Formula	System	Theory	Remark	Iridium 4f7/2 electron binding energy below the Fermi level after calibration against a single experimental peak [eV]	Ir 4f7/2 BE shift from the substrate signal [eV]
pristine Ir(111)	surface Ir atom (bonded to 9 Ir, and to Sn of the adsorbate; 0.1 Å above the adsorbate-free surface's top heavy atom) beside reacted SnCl4 (split into Cl3Sn (on Ir) and Cl (on Ir)), surface coverage 0.98 nm⁻²	PBEsol ΔSCF on r2SCAN+rVV10 geometries	its lab check passed, but had no case like this; other products may be lower	60.31	-0.49